| Formula | Space group | Theory | Remark | m_e* [m₀] |
|---|---|---|---|---|
| Pb6S5Se | C2/m | DFT (PBE) | doubtful: the gap is so narrow that the bands may be inverted | 0.14 |